Compound & Symmetry & System & Method & Remark & Result \\
\hline
amorphous In-Ga-Zn oxide (In:Ga:Zn = 2:2:1) & - & In atom (with a share of the trapped electrons; neighbours O at 2.17, 2.18, 2.23, 2.27 and 2.60 Å; nearest metal Ga at 2.61 Å; 3.3 Å from the defect) at interstitial H (charge -1; as a hydroxyl; nearest metals Ga at 2.3 Å, In at 2.6 Å, In at 2.7 Å, Ga at 2.7 Å and In at 2.9 Å) & r2SCAN ΔSCF & not checked against measurements; a learned potential made the glass; the structure isn't a minimum in HSE06; metals trap two of the electrons, and in HSE06 such forms are almost never as stable as charge +1; without the cell's charged background, about 0.2 eV higher per unit of positive charge & core-level In 3d binding-energy shift (relative to its element's mean in the defect-free film) -0.44 eV \\
reaction chain-C6* → 2 CCC* on δ-Ni2Si(100) & - & chain-C6: a chain of bare carbon atoms & non-spin-polarized r2SCAN+rVV10//rev-vdW-DF2 & the same calculation in rev-vdW-DF2 missed its lab check; these minima needn't be the lowest & forward barrier from the local minimum just before the transition state 0.791 eV; reverse barrier from the local minimum just after the transition state 0.845 eV \\
a-Si$_3$N$_4$ with 4.3 NH$_2$/nm² and 4.3 NH/nm² & - & reaction N-H* + HfCp(NMe2)3 → N-Hf(C5H5)(NMe2)2* + HNMe2 (HfCp(NMe2)3 = (cyclopentadienyl)tris(dimethylamido)hafnium) at a full inhibitor layer of 2,2,6,6-tetramethyl-3,5-heptanedione (enol) (bound by Hthd + NH2* → C11H19O2* + NH3; 1.7 per nm²), surface cell area 1.16 nm², p = 10 Pa & transition-state theory on HSE06-D3(BJ)//r2SCAN+rVV10 & not checked against measurements; from a constrained structure, not a true saddle; its edge-sharing tetrahedra may be unusually reactive; one patch of a glass that a learned potential made; the slab has a lower form; with estimated vibrations & Arrhenius activation energy of the reaction from the adsorbed state (250 °C) 7.27 eV; log10 of the rate constant of the reaction from the adsorbed state in s⁻¹ (250 °C) -59.0; log10 of the reaction probability per collision (250 °C) -72.0 \\
borophosphosilicate glass with three B and two P to 14 Si (modelled as Si28B6P4O75) & - & one Kr atom, at one cell's lowest site, centred 2.98 Å from the nearest atom of the undisturbed glass, closest contact Kr to O 3.12 Å, at rest & r2SCAN+rVV10 & the glass is a bond-switching model & Bader charge of Kr 0.02 e; largest displacement of an atom of the glass 0.15 Å; strain energy of the glass 0.02 eV \\
clean Si(001)-2×1 & - & reaction SiH3CH3(g) → SiH2CH3* + H* (dissociative adsorption; SiH2CH3 goes to the Ge atom and H to the Si atom) at the two atoms of one dimer (bare Si and bare Ge), 2.36 nm² cell & rev-vdW-DF2//r2SCAN+rVV10 & r2SCAN+rVV10 missed its lab check on barriers & activation barrier (from the adsorbed state) 0.51 eV; transition-state energy (relative to the separated reactants) -0.08 eV; reverse barrier 1.68 eV; overall barrier (largest rise from any state to a later one) 0.51 eV \\
amorphous In-Ga oxide (In:Ga = 1:2) & - & Ga atom (bonded to 6 O; to 5 O without the defect; 3.92 Å from the defect) at interstitial H (charge -1; as a hydroxyl; nearest metals Ga at 2.5 Å, In at 2.6 Å, Ga at 2.7 Å, In at 2.7 Å and In at 3.5 Å) & DFT (r2SCAN) & not checked against measurements; a learned potential made the glass; metals trap two of the electrons, and in HSE06 such forms are almost never as stable as charge +1; includes a lasting rearrangement of the glass; without the cell's charged background, about 0.2 eV higher per unit of positive charge; with the core hole its sign may differ & initial-state Ga 1s binding-energy shift (relative to its element's mean in the defect-free film) -0.33 eV; initial-state Ga 1s binding-energy shift (relative to the same atom without the defect) 0.33 eV \\
splitting of chemisorbed WF$_5$ into adsorbed WF$_4$ and a fluorine adatom on Si-terminated WSi$_2$(112) with the tetragonal structure & - & - & harmonic transition-state theory on optB88-vdW//rev-vdW-DF2 & the same calculation in rev-vdW-DF2 missed its lab check on barriers; further bonds break past the saddle & log10 of the forward rate constant in s⁻¹ (200 °C) 12.2; log10 of the forward rate constant in s⁻¹ (300 °C) 12.3; log10 of the forward rate constant in s⁻¹ (400 °C) 12.4; log10 of the backward rate constant in s⁻¹ (300 °C, per site at unit coverages) 5.2 \\
Si(111), with one H on each top Si atom & - & etch step (*Si)3SiH + HF(g) + H2O(g) → (*Si)2SiHF + *SiH + H2O(g) (HF breaking the Si-Si back bond, with H2O as the proton's relay), 1.15 nm² cell & rev-vdW-DF2//r2SCAN+rVV10 & not checked against measurements & co-adsorption energy of both molecules before reaction (negative if bound) -0.62 eV; reaction energy (from the separated reactants to the separated products) -0.24 eV; reaction energy (from the separated reactants to the adsorbed products, before desorption) -0.43 eV; desorption energy of the gaseous product 0.19 eV \\
gaseous SiMe3(SMe) & - & name: (methanethiolato)trimethylsilane & binary-encounter-Bethe (BEB) theory on Hartree-Fock orbitals with an ωB97M-V threshold & not checked against measurements & electron-impact ionization rate coefficient (Maxwellian electrons, kT = 2 eV) 5.6e-16 m³/s; electron-impact ionization rate coefficient (Maxwellian electrons, kT = 3 eV) 4.1e-15 m³/s; electron-impact ionization rate coefficient (Maxwellian electrons, kT = 5 eV) 2.6e-14 m³/s; electron-impact ionization rate coefficient (Maxwellian electrons, kT = 10 eV) 1.3e-13 m³/s \\
wurtzite Al0.75Sc0.25N with O on 6.25% of the anion sites and compensating vacancies on 2.08% of the cation sites & - & stress-free, one quasi-random Al35Sc12N45O3 cell, uniform polarization reversal through the layered hexagonal structure & DFT (LDA) & - & spontaneous polarization (half the charge switched along c) 112.6 μC/cm² \\
clean (0001) surface of ruthenium & - & C6H6 adsorbed, surface cell area 1.01 nm², p = 10 Pa & transition-state theory on rev-vdW-DF2//r2SCAN+rVV10 & this method missed its lab check on desorption & log10 of the equilibrium fractional coverage by the intact molecule, ignoring reactions (250 °C) 0.0 \\
amorphous In-Ga oxide (In:Ga = 3:1) & - & O atom (neighbours In at 2.11 Å (which has 5 O), In at 2.16 Å (5 O), In at 2.25 Å (5 O), In at 2.37 Å (5 O); 2.83 Å from the defect) at an O vacancy holding one H (charge +1; as H on metal; the missing O was bonded to 4 In; nearest metals In at 2.1 Å, In at 2.2 Å, In at 2.3 Å, In at 3.0 Å and Ga at 3.3 Å) & HSE06 ΔSCF on r2SCAN geometries & not checked against measurements; a learned potential made the glass; without the cell's charged background, about 0.2 eV higher per unit of positive charge & core-level O 1s binding-energy shift (relative to its element's mean in the defect-free film) 0.02 eV \\
the reaction Al(N(CH3)3)* → Al* + N(CH3)3* on Ni(111) & - & - & RPBE//rev-vdW-DF2 & - & activation barrier from the adsorbed reactant 1.01 eV \\
alpha-quartz SiO2 & P3221 & B on Si's site next to interstitial Cu, charge +1, spin 1/2, about C1 symmetry, nucleus: Cu with 3 O at 1.84 to 2.00 Å and 1 B at 2.53 Å, part of the defect and with the most spin & PBEsol on HSE06 geometries & - & net spin on the atom (in its Voronoi cell) 0.597 electrons \\
substitutional Ga atom in the top layer of Nb(110) & - & - & rev-vdW-DF2 & - & height of Ga above the clean surface's top atoms 0.00 Å; displacement of Ga from the lattice site 0.00 Å; distance from Ga to the nearest Nb 2.81 Å; Bader charge of Ga -0.64 e; largest displacement of a host atom 0.10 Å \\
Mo$_3$Al intermetallic & No. 223 & H in an interstitial position (H$_\text{i}$), 1 bar H$_2$ atmosphere, in the absence of compound formation & DFT (r2SCAN) & not checked against measurements & log10 of the solubility in H atoms per host atom (100 °C) -10.0; log10 of the solubility in H atoms per host atom (400 °C) -6.9; log10 of the solubility in H atoms per host atom (800 °C) -5.5 \\
gas-phase dissociative electron attachment e⁻ + TiCl3(acac) → TiCl3⁻ + acac & - & acac: acetylacetonato & PBE0-D3(BJ)//ωB97X-D3(BJ) & not checked against measurements & thermochemical threshold energy at 0 K 1.71 eV \\
amorphous In-Ga-Zn oxide (In:Ga:Zn = 4:1:1) & - & O atom (bonded to 2 In and 1 Ga; 3.10 Å from the defect) at interstitial H (charge +1; as a hydroxyl; nearest metals In at 2.6 Å, Zn at 2.6 Å, In at 2.7 Å, In at 2.8 Å and Ga at 3.2 Å) & LAK on r2SCAN geometries & such values missed their lab check; a learned potential made the glass & quadrupole coupling C_Q of ¹⁷O 4.48 MHz \\
gaseous Ti(SH)2 & - & name: bis(sulfanyl)titanium & binary-encounter-Bethe (BEB) theory on Hartree-Fock orbitals with an ωB97M-V threshold & not checked against measurements; Hartree-Fock's electronic state may differ from DFT's & total electron-impact ionization cross section at 50 eV 12.0 Å²; total electron-impact ionization cross section at 70 eV 12.1 Å²; total electron-impact ionization cross section at 100 eV 11.4 Å²; total electron-impact ionization cross section at 200 eV 8.66 Å²; total electron-impact ionization cross section at 500 eV 4.94 Å²; total electron-impact ionization cross section at 1000 eV 2.96 Å² \\
a-BN with sp² hybridization & - & reaction B-N + HF → B-F + H-N of one molecule with one B-N bond, one site picked for a low TS (d(B–N) = 1.46 Å, CN(attacked B) = 3 N, CN(leaving N) = 3 B, ∠B–N–B = 95° and 139° to the bond), product & r2SCAN+rVV10 & the glass is a bond-switching model; other bonds change too & Bader charge of the attacked B 2.36 e; Bader charge of the leaving N -1.94 e; Bader charge of the molecule's F -0.87 e; Bader charge of the transferred H 0.44 e \\
the aqueous cleavage of the Sn-O bond of Sn(OH)3-OSn(OH)3 (a cluster model of SnO2) by two HF & - & 3 further explicit waters, etchant at 1 mol/L, its parts already together, an alternative to the lowest path found, a path on which the metal first binds the new group & PBE0-D3(BJ)/SMD//B3LYP-D4 & this method missed its lab check; the metal has fewer neighbors than in many solids, so may react far more easily than its film; the metal may hold too few waters; ωB97M-V's barriers on metals are below measured ones; forms with a further bridge, which can be much lower, were left out & Gibbs energy barrier at 25 °C (largest rise from the reactants or any minimum reached first) 67.3 kJ/mol \\
Be-doped tetragonal (P42/nmc) Hf$_{0.5}$Zr$_{0.5}$O$_2$ with Be on 3.12% of cation sites and compensating vacancies on 1.56% of O sites & - & fully relaxed Zr$_{16}$Hf$_{15}$BeO$_{63}$ supercell, one special quasi-random structure & r2SCAN+rVV10 & - & volume per cation site 33.30 Å³ \\
the aqueous cleavage of the Si-O bond of SiF3-OSiH3 (a cluster model of SiO2) by water & - & 3 further explicit waters, in pure water, associative path & ωB97M-V/C-PCM//B3LYP-D4 & this method missed its lab check; in ωB97M-V/SMD it lies below a neighboring minimum, so is no barrier from that side & Gibbs energy of the second transition state relative to the separated reactants (H transfer, 25 °C) 19.5 kJ/mol \\
gaseous As(vinyl) & - & name: vinylarsenic & ωB97X-D3(BJ) & - & As-C distance (center to ligand) 1.900 Å \\